- W(110) slab with a p(2×1) array of O adatoms in threefold-coordinated hollows (½ monolayer), N atom (in NH2; bonded to 2 H, and to 2 W of the surface) of the adsorbed product of the step NH3 → NH2* + H* (NH3 dissociates at a bond to H), adsorbed at an areal density of 0.88/nm²: r2SCAN on r2SCAN+rVV10 geometries (remark: the product may have lower forms) ground-state partial charge on N from Bader analysis -1.31 e, Bader atomic charge q(N) in the core-hole final state, hole charge counted -1.28 e, Bader electron gain ΔN of the adsorbate in response to core ionization (overestimates the transferred charge) 0.51
- wurtzite aluminum nitride in P6_3mc, Si_Al-Y_Al pair, charge state -1: DFT-r2SCAN Bader effective charge of an individual N atom at a distance of 4.3 Å from the defect center -2.39 e